Calculated properties

AsClCu2O4 (P2_1/m, no. 11), T = 600 K; r²SCAN; lattice thermal conductivity within one 100 nm grain (a) 1.1 W/(m K); lattice thermal conductivity within one 100 nm grain (b) 1.5 W/(m K); lattice thermal conductivity within one 100 nm grain (c) 1.9 W/(m K)
CdI2-type TiCl2 (P-3m1), at 300 K; r2SCAN+U+rVV10; lattice thermal conductivity within one 100 nm grain (a) 8.5 W/(m K); lattice thermal conductivity within one 100 nm grain (b) 8.5 W/(m K); lattice thermal conductivity within one 100 nm grain (c) 0.96 W/(m K)
FIrSe2 (R3m, no. 160), T = 300 K; r2SCAN+rVV10; lattice thermal conductivity within one 100 nm grain (a) 7.9 W/(m K); lattice thermal conductivity within one 100 nm grain (b) 7.9 W/(m K); lattice thermal conductivity within one 100 nm grain (c) 0.53 W/(m K)
AlBS3 (Cmc21), at 600 K; r2SCAN+rVV10; lattice thermal conductivity within one 100 nm grain (a) 9.9 W/(m K); lattice thermal conductivity within one 100 nm grain (b) 0.60 W/(m K); lattice thermal conductivity within one 100 nm grain (c) 7.4 W/(m K)
O9P2Te2 (Cc, no. 9), T = 300 K; r²SCAN; lattice thermal conductivity within one 100 nm grain (a) 2.4 W/(m K); lattice thermal conductivity within one 100 nm grain (b) 1.5 W/(m K); lattice thermal conductivity within one 100 nm grain (c) 1.6 W/(m K)
NaO2Tb (I4_1/amd, no. 141), T = 300 K; r²SCAN; lattice thermal conductivity within one 100 nm grain (a) 3.8 W/(m K); lattice thermal conductivity within one 100 nm grain (b) 3.8 W/(m K); lattice thermal conductivity within one 100 nm grain (c) 3.6 W/(m K)
KV(SO4)2 (R-3), at 300 K; r2SCAN+U; lattice thermal conductivity within one 100 nm grain (a) 2.8 W/(m K); lattice thermal conductivity within one 100 nm grain (b) 2.8 W/(m K); lattice thermal conductivity within one 100 nm grain (c) 0.80 W/(m K)
CdMg30O32Zn (P4/mmm, no. 123), T = 300 K; r²SCAN; lattice thermal conductivity within one 100 nm grain (a) 9.7 W/(m K); lattice thermal conductivity within one 100 nm grain (b) 9.7 W/(m K); lattice thermal conductivity within one 100 nm grain (c) 9.2 W/(m K)
Al2MgTe4 (I-4, no. 82), T = 300 K; r2SCAN+rVV10; lattice thermal conductivity within one 100 nm grain (a) 2.7 W/(m K); lattice thermal conductivity within one 100 nm grain (b) 2.7 W/(m K); lattice thermal conductivity within one 100 nm grain (c) 3.4 W/(m K)
Sr2GaAlSe5 (Cmc21), at 300 K; r2SCAN+rVV10; lattice thermal conductivity within one 100 nm grain (a) 2.0 W/(m K); lattice thermal conductivity within one 100 nm grain (b) 0.58 W/(m K); lattice thermal conductivity within one 100 nm grain (c) 0.74 W/(m K)
aluminium monoxycarbide (Al2CO) (I-42d, no. 122), T = 600 K; r²SCAN; lattice thermal conductivity within one 100 nm grain (a) 14 W/(m K); lattice thermal conductivity within one 100 nm grain (b) 14 W/(m K); lattice thermal conductivity within one 100 nm grain (c) 16 W/(m K)
Ca2P2S6 (P2_1/c, no. 14), T = 300 K; r²SCAN; lattice thermal conductivity within one 100 nm grain (a) 1.1 W/(m K); lattice thermal conductivity within one 100 nm grain (b) 1.1 W/(m K); lattice thermal conductivity within one 100 nm grain (c) 1.1 W/(m K)